DFT-PBEsol predicts that ordered W0.75Mo0.25O3 [I4mm, tetragonal] (remark: doubtful) has a CBM effective mass of 0.23 mₑ.

PBE+D3(BJ) gives ordered AlSe0.75S0.25 [P3m1, trigonal] a CBM effective mass of 0.48 mₑ.